DFT results

Within DFT-PBEsol, the (010) surface of orthorhombic MgCd3O4 (Amm2) (thickness t = 4.3 Å) is found to have a surface energy of 2.1 J/m².
The (11-20) surface of NiZnSe2 (R-3m) (5.4 Å film) was studied in MACE-MPA-0 (machine-learned potential), where its surface energy equals 0.6 J/m².
Within SevenNet-l3i5 (machine-learned potential), the (10-10) surface of B4 MgO (thickness t = 5.7 Å) is found to have a surface energy of 1.2 J/m². Measurements on MgO (Fm-3m) find a mean surface energy of 1 J/m² (298 K).
Within DFT-PBEsol, the (110) surface of orthorhombic ZrTiSi4 (F222) (thickness t = 8.5 Å) is found to have a surface energy of 2.3 J/m².
The (001) surface of anatase-type SnO2 (I41/amd) (5.2 Å film) was studied in SevenNet-0 (machine-learned potential), where its surface energy equals 1.3 J/m².
Within DFT-PBE, the (010) surface of monoclinic BiSb3S2Te4 (Cm) (thickness t = 4.2 Å) is found to have a surface energy of 0.2 J/m².
The (100) surface of orthorhombic Si2CGe (Pmn21) (thickness t = 8.4 Å) was studied in DFT-PBE (remark: doubtful: it includes the strain energy of another functional's geometry), where its surface energy equals 1.0 J/m².
Within r2SCAN+D3(BJ), the (001) surface of stishovite (SiO2) (thickness t = 4.0 Å) is found to have a surface energy of 3.5 J/m². In the lab, SiO2 (amorphous) shows a mean surface energy of 0.26 J/m² (siloxane (Si-O-Si) surface).
The (001) surface of bcc Fe (Im-3m) (12.7 Å film) was studied in PET-OMat-S (machine-learned potential), where its surface energy equals 2.7 J/m². Experiment gives Fe (α (bcc), Im-3m) a mean surface energy of 2.2 J/m².
Within PET-OMAD-S (machine-learned potential), the (110) surface of tetragonal TaVC2 (P4/mmm) (thickness t = 10.8 Å) is found to have a surface energy of 1.4 J/m².
Within MACE-MPA-0+D3(BJ) (machine-learned potential), the (10-10) surface of rhombohedral MgZnO2 (R-3m) (thickness t = 5.3 Å) is found to have a surface energy of 2.1 J/m².
Within DFT-PBEsol, the (11-20) surface of 2H-LiNbS2 (thickness t = 8.3 Å) is found to have a surface energy of 1.7 J/m².
The (001) surface of rocksalt GdN (thickness t = 5.0 Å) was studied in SevenNet-l3i5 (machine-learned potential), where its surface energy equals 0.7 J/m².
Within DFT-PBE, the (100) surface of orthorhombic InAlP2 (Pmn21) (thickness t = 8.0 Å) (remark: doubtful: it includes the strain energy of another functional's geometry) is found to have a surface energy of 0.6 J/m².
Within PET-MAD-S 1.6 (machine-learned potential), the (11-20) surface of trigonal Cd2PI (P3m1) (thickness t = 10.9 Å) is found to have a surface energy of 0.3 J/m².
Within DFT (r2SCAN), the (001) surface of Li4PH (I41/a) (6.0 Å film) is found to have a surface energy of 0.7 J/m².
Within PET-OMat-S (machine-learned potential), the (11-20) surface of Ge3C (P3m1) (3.6 Å film) is found to have a surface energy of 0.4 J/m².
The (110) surface of rocksalt ZnO (Fm-3m) (thickness t = 6.0 Å) was studied in PET-OMat-S (machine-learned potential), where its surface energy equals 1.3 J/m².
Within DFT-PBEsol, the (11-20) surface of Co2AlSi2 (P-3m1) (7.8 Å film) is found to have a surface energy of 1.9 J/m².
Within DFT (LDA), the (110) surface of chalcopyrite NaPN2 (I-42d) (7.0 Å film) (remark: doubtful: it includes the strain energy of another functional's geometry) is found to have a surface energy of 1.8 J/m².
Within DFT-PBE, the (001) surface of orthorhombic NbCrP (Pnma) (thickness t = 3.7 Å) is found to have a surface energy of 2.4 J/m².
The (100) surface of ZrTiO4 (C2/m) (5.1 Å film) was studied in rigid-ion Morse (force field), where its surface energy equals 1.6 J/m².
The (001) surface of rocksalt HfC (thickness t = 9.3 Å) was studied in DFT-PBE, where its surface energy equals 1.7 J/m². In the lab, HfC (phase not stated) shows a mean surface energy of 1.825 J/m² (1773 K, multiphase equilibrium).
Within MACE-MPA-0 (machine-learned potential), the (001) surface of pyrite-type PdSe2 (thickness t = 6.2 Å) is found to have a surface energy of 0.2 J/m².